DFT results

| Formula | Space group | Theory | Remark | Formation energy [eV/atom] |
|---|---|---|---|---|
| LaAu7O12 | Im-3 | AM05 | doubtful: it includes the strain energy of another functional's geometry | -0.47 |